## YClBr2 in #12
HISS results
computed band gap: 5.82 eV

## GaIn2P3 in #119, -0.75% (001) biaxial strain
DD-r²SCANH results
computed band gap: 1.66 eV

## Sn3SeS5 in #146, -1.5% uniaxial deformation along [11-20]
GW (G₀W₀@r²SCAN) results
computed band gap: 2.25 eV

## PtSeSO8 in #8
HSE06+D3 results
computed band gap: 3.65 eV

## NbAlO4 in #13, +2% equibiaxial strain in (100), other strain components zero
HSE06 results
computed band gap: 4.63 eV

## TiTa2V3N6 in P3m1
optPBE-vdW results
computed band gap: 0.00 eV

## CrPd3 in Pm-3m, on the lattice of CrRh3
r²SCAN-L results
computed band gap: 0.00 eV

## AlAu2NaF6 in #148
PBEsol results
computed band gap: 0.67 eV

## VSr3AsO8 in #160
PBEsol+U results
computed band gap: 4.18 eV

## rutile SnO2 in #136, -4.5% strain along [110], no Poisson relaxation
HSE06 results
computed band gap: 3.31 eV
measured: unstrained SnO2 (P42/mnm): band gap 3.6 eV (0 K)

## SrGeF6 in #225
HSE06 results
computed band gap: 8.68 eV

## Ag2BaS2 in #164
PBE0+SOC results
computed band gap: 2.70 eV

## CoY in #63, at the lattice parameters of YGe
PBEsol+DMFT results
computed band gap: 0.00 eV

## Cs2SeCl4Br2 in #139
HSE06 results
computed band gap: 3.07 eV

## ZnHg2MgTe4 in #160
HSE06 results
computed band gap: 0.90 eV

## RbCsTe in #131
LDA results
computed band gap: 1.44 eV

## AlY2InN4 in #82
HSE06 results
computed band gap: 3.01 eV

## fluorite CdF2 in #225
r²SCAN+D4 results
computed band gap: 3.74 eV
measured: band gap 8.0 eV (cubic fluorite)

## GaBr2Cl in #1
r2SCAN results
computed band gap: 3.35 eV

## InOsO4 in #14
optPBE-vdW results
computed band gap: 0.00 eV

## Al5GaP6 in #25, at the lattice parameters of GaAl5As6
HSE06 results
computed band gap: 2.46 eV

## ScCl3 in #221
HSE06 results
computed band gap: 4.05 eV

## ZnSc3C in #221
LDA results
computed band gap: 0.00 eV

## CuTiMg2 in #139, at the lattice parameters of Mg2ZrCu
HSE06 results
computed band gap: 0.00 eV